| Formula | Space group | Method | Result |
|---|---|---|---|
| Rh2VGe | I4/mmm | DFT (PBE) | mass per unit volume 9.83 g/cm^3; crystal binding energy relative to isolated atoms 5.62 eV atom⁻¹; total density of states (TDOS) at E_F 0.85 per eV per atom |
| BaSrSbO3N | Imm2 | DFT (r2SCAN) | bulk modulus B 115 GPa |